{"compound": "α-Sn", "space_group": "Fd-3m", "system": "B substituting for Sn, 1 in 32", "method": "r2SCAN", "density of states within about 0.4 eV of the Fermi energy [states/eV per atom]": 0.102}
{"compound": "1T-TiSe2", "space_group": "P-3m1", "system": "neutral Cu interstitial, 27-atom cell", "method": "PBE+D3(BJ)", "remark": "doubtful", "density of states within about 0.4 eV of the Fermi energy [states/eV per atom]": 0.368}
{"compound": "NbSnTe₄", "space_group": "P2/m, monoclinic", "method": "LDA", "density of states within about 0.4 eV of the Fermi energy [states/eV per atom]": 0.520}
{"compound": "SiSn", "space_group": "Ama2", "method": "r2SCAN", "density of states within about 0.4 eV of the Fermi energy [states/eV per atom]": 0.343}
{"compound": "Mo2CuNiAl8", "space_group": "P4/mmm", "system": "neutral Mo vacancy (next to 8 Al and 2 Ni), 24-atom cell", "method": "r2SCAN", "density of states within about 0.4 eV of the Fermi energy [states/eV per atom]": 0.355}
{"compound": "InGaPSb", "space_group": "P3m1, trigonal", "system": "Cd replacing In, site fraction 1/9", "method": "r²SCAN+D3(BJ)", "density of states within about 0.4 eV of the Fermi energy [states/eV per atom]": 0.144}
{"compound": "TiTaSi₄", "space_group": "Amm2, orthorhombic", "system": "neutral Ta-on-Si antisite (site 3 of 4), supercell of 30 atoms", "method": "PBEsol", "density of states within about 0.4 eV of the Fermi energy [states/eV per atom]": 0.403}
{"compound": "LaFe4P12", "space_group": "Im-3", "system": "Ru substituting for Fe, 12.5% Ru", "method": "PBEsol", "density of states within about 0.4 eV of the Fermi energy [states/eV per atom]": 0.272}
{"compound": "Ba₂CoWO₆", "space_group": "Fm-3m, cubic", "method": "LDA", "remark": "doubtful", "density of states within about 0.4 eV of the Fermi energy [states/eV per atom]": 0.316, "near-EF spin polarization [%]": -92.09}
{"compound": "NbW₃S₇Se", "space_group": "P3m1, trigonal", "system": "neutral S vacancy (site 5 of 7), supercell of 36 atoms", "method": "GFN1-xTB (tight binding)", "density of states within about 0.4 eV of the Fermi energy [states/eV per atom]": 0.285}
{"compound": "Ta₄C₃", "space_group": "R3m, rhombohedral", "system": "N replacing C (site 1 of 3), site fraction 1/12", "method": "PBE", "density of states within about 0.4 eV of the Fermi energy [states/eV per atom]": 0.302}
{"compound": "RuZrTiN3", "space_group": "P3m1", "system": "S substituting for N (next to 3 Ru and 3 Ti), 16.7% S", "method": "PBEsol", "density of states within about 0.4 eV of the Fermi energy [states/eV per atom]": 0.348}
{"compound": "NaZrAl4", "space_group": "Pm", "system": "Zn substituting for Al (site 1 of 4), 1 in 16", "method": "LDA", "density of states within about 0.4 eV of the Fermi energy [states/eV per atom]": 0.463}
{"compound": "WGe₂", "space_group": "I4/mmm, tetragonal", "system": "neutral H interstitial defect, supercell of 27 atoms", "method": "PBEsol", "density of states within about 0.4 eV of the Fermi energy [states/eV per atom]": 0.255}
{"compound": "PtSSe", "space_group": "C2/m, monoclinic", "system": "neutral Se vacancy, supercell of 36 atoms", "method": "PBE+D3(BJ)", "density of states within about 0.4 eV of the Fermi energy [states/eV per atom]": 0.244}
{"compound": "InLiO", "space_group": "Cmmm, orthorhombic", "system": "neutral In vacancy, -0.8% biaxial strain in the (110) plane of the ordered structure, 24-atom supercell", "method": "WC", "density of states within about 0.4 eV of the Fermi energy [states/eV per atom]": 0.127}
{"compound": "HfZrGa", "space_group": "Ima2, orthorhombic", "method": "r2SCAN", "density of states within about 0.4 eV of the Fermi energy [states/eV per atom]": 0.890, "alloy formation enthalpy from the I4/mcm parent compounds Zr₂Ga and Hf₂Ga [meV atom⁻¹]": 5.266}
{"compound": "Al", "space_group": "Fm-3m, cubic", "method": "PBE", "density of states within about 0.4 eV of the Fermi energy [states/eV per atom]": 0.407}
{"compound": "Co2PtNiAl4", "space_group": "Amm2", "method": "PBE", "density of states within about 0.4 eV of the Fermi energy [states/eV per atom]": 0.489, "near-EF spin polarization [%]": -9.13, "largest local spin magnetic moment μ_spin [Bohr magnetons]": 0.806}
{"compound": "ScTaC₂", "space_group": "R-3m, rhombohedral", "system": "neutral Ta vacancy, supercell of 28 atoms", "method": "PBE", "density of states within about 0.4 eV of the Fermi energy [states/eV per atom]": 0.334}
{"compound": "HfZrTi₂Si₈", "space_group": "Cm, monoclinic", "system": "Ta replacing Ti, site fraction 1/4", "method": "PBEsol", "density of states within about 0.4 eV of the Fermi energy [states/eV per atom]": 0.328}
{"compound": "Nb₄AlC₃ MAX phase", "method": "PBEsol", "density of states within about 0.4 eV of the Fermi energy [states/eV per atom]": 0.292}
{"compound": "Si₂CGe", "space_group": "P3m1, trigonal", "system": "neutral Si vacancy (site 2 of 4), supercell of 32 atoms", "method": "PBE", "density of states within about 0.4 eV of the Fermi energy [states/eV per atom]": 0.166}
{"compound": "Tl₂VCS", "space_group": "P-6m2, hexagonal", "system": "Pb replacing Tl, 12.5% Pb-doped", "method": "PBE", "density of states within about 0.4 eV of the Fermi energy [states/eV per atom]": 0.557, "near-EF spin polarization [%]": 55.59, "total spin magnetic moment of the cell [Bohr magnetons]": 4.198, "largest local spin magnetic moment μ_spin [Bohr magnetons]": 0.980}